DFT results

We ran r2SCAN+rVV10 on the reaction SiCl3CH3(g) → SiCl2CH3* + Cl* (dissociative adsorption; SiCl2CH3 goes to the C atom and Cl to the Si atom) at an atom of a step's edge and a top atom bonded to it (bare Si and bare C) on otherwise H-terminated 4H-SiC(000$\bar{1}$) with bilayer steps (2.62 nm² cell) and found that its zero-point vibrational energy (ZPVE) correction to the barrier height, measured from the adsorbed state is 0.01 eV, its ZPE correction to the apparent activation barrier, measured from the separated reactants is 0.03 eV, its ZPE shift of the initial-state adsorption energy (before reaction) is 0.02 eV and its ZPE contribution to the overall reaction energy, from the separated reactants to the product is 0.06 eV.
When the ligand transfer F* + HCl → Cl* + HF, which hands Cl to a top Zn atom (originally bonded to 4 F and 1 O) on fluorinated hexagonal wurtzite (P6_3mc) ZnO(10$\bar{1}$0) with 11.9 F/nm² (1.34 nm² cell) is calculated with r2SCAN+rVV10 (remark: the surface is metastable, as it has a lower form), the ΔZPE of activation from the adsorbed state is -0.03 eV, the zero-point vibrational energy correction to the TS energy, with separated reactants as the zero of energy is 0.03 eV, the zero-point energy change upon adsorption prior to reaction is 0.06 eV and the difference in zero-point vibrational energy between the separated products and the separated reactants is 0.05 eV.
We ran r2SCAN+rVV10 on the reaction Si2H6(g) → SiH3* + SiH3* (dissociative adsorption; SiH3 goes to the Si atom and SiH3 to the Ge atom) at the two atoms of one dimer (bare Si and bare Ge) on Si$_{0.5}$Ge$_{0.5}$(001) 2×1 surface with spectator H adatoms away from the reaction site, its in-plane lattice fixed to that of Si (−2.0% strain) (2.36 nm² cell) (remark: one random arrangement of the alloy) and found that its zero-point vibrational energy (ZPVE) correction to the barrier height, measured from the adsorbed state is -0.06 eV, its ZPE correction to the apparent activation barrier, measured from the separated reactants is -0.03 eV, its ZPE shift of the initial-state adsorption energy (before reaction) is 0.03 eV and its ZPE contribution to the overall reaction energy, from the separated reactants to the product is 0.04 eV.
When the reaction (O)2Hf(NEtMe)2* + H2O → (O)2Hf(NEtMe)(OH)* + HNEtMe (co-reactant's ligand exchange; following O-H* + Hf(NEtMe)4 → O-Hf(NEtMe)3* + HNEtMe and then O-H* + O-Hf(NEtMe)3* → (O)2Hf(NEtMe)2* + HNEtMe; the grafted Hf is bonded to two O of the surface) on amorphous SiO2 with 4.1 OH per nm² (1.45 nm² cell) is calculated with r2SCAN+rVV10 (remark: one patch of a glass that a learned potential made; the reference surface relaxed to a lower form), the zero-point vibrational energy (ZPVE) correction to the barrier height, measured from the adsorbed state is -0.10 eV, the ZPE correction to the apparent activation barrier, measured from the separated reactants is 0.02 eV, the ZPE shift of the initial-state adsorption energy (before reaction) is 0.12 eV and the zero-point vibrational contribution to the energy of reaction, from isolated reactants to isolated products is 0.08 eV.
When the reaction SiH(NMe2)3 → SiH(NMe2)2* + NMe2* (dissociative adsorption) on uncovered TiN(100) surface (1.16 nm² cell) is calculated with r2SCAN+rVV10 (remark: its electronic state is in doubt), the zero-point vibrational energy (ZPVE) correction to the barrier height, measured from the adsorbed state is -0.01 eV, the ZPE correction to the apparent activation barrier, measured from the separated reactants is -0.03 eV, the ZPE shift of the initial-state adsorption energy (before reaction) is -0.02 eV and the ZPE contribution to the overall reaction energy, from the separated reactants to the product is -0.01 eV.
We ran r2SCAN+rVV10 on the reaction N-H* + SiMe3(NMe2) → N-SiMe3* + HNMe2 (first ligand exchange) on Si(100)-(2×1), with one NH2 and one H on each dimer, and every NH2 on the same side of the row (1.18 nm² cell) and found that its zero-point vibrational energy (ZPVE) correction to the barrier height, measured from the adsorbed state is -0.03 eV, its ZPE correction to the apparent activation barrier, measured from the separated reactants is -0.03 eV, its ZPE shift of the initial-state adsorption energy (before reaction) is 0.00 eV and its zero-point vibrational contribution to the energy of reaction, from isolated reactants to isolated products is 0.05 eV.
When the etch step *MoO2Cl + *Cl → MoO2Cl2(g) (the Mo is an adatom, and takes Cl from the terrace) on Mo(110) with 3.6 Cl per nm² on its terrace (1.12 nm² cell) is calculated with r2SCAN+rVV10, the ΔZPE of the barrier is -0.01 eV and the zero-point energy correction to the reaction energy, products separated is 0.00 eV.
When the ligand transfer Cl* + H(Me2amd) → Me2amd* + HCl (Me2amd = N,N'-dimethylacetamidinate), which hands Me2amd to a top Mg atom (originally bonded to 5 Cl) on MgCl$_2$(10$\bar{1}$4) (1.56 nm² cell) is calculated with r2SCAN+rVV10 (remark: the saddle may be that of another motion), the ΔZPE of activation from the adsorbed state is -0.17 eV and the zero-point vibrational energy correction to the TS energy, with separated reactants as the zero of energy is -0.11 eV.